We ran HISS on substitutional fluorine on the oxygen site (site 2 of 2) in Ba2CaRuO6 (I4/m, tetragonal) (1 in 18) (remark: not the ground state) and found that its cell spin magnetic moment is 7 μ_B and its maximum spin magnetic moment on a single atom is 1.779 μ_B.